{"compound": "Cu4AgCo3", "space_group": "P2/m, monoclinic", "method": "r²SCAN", "remark": "doubtful: it includes the strain energy of another functional's geometry", "formation enthalpy [eV per atom]": 0.22}
{"compound": "GaScAl2N4", "space_group": "I-4m2", "method": "PET-OMAD-S (machine-learned potential)", "formation enthalpy [eV per atom]": -1.17}
{"compound": "GaYSc6N8", "space_group": "C2, monoclinic", "method": "GGA-PBEsol", "formation enthalpy [eV per atom]": -1.76}
{"compound": "MgHg2ZnTe4", "space_group": "R3m", "method": "GGA-PBEsol", "formation enthalpy [eV per atom]": -0.24}